Simulation summary

At the r²SCAN+rVV10 level, single Ga atom on freestanding 1H-phase MoS₂ monolayer with both S atoms removed from each of two neighbouring columns (at the site where it adsorbs) shows a nearest-neighbor Ga–S distance of 2.83 Å.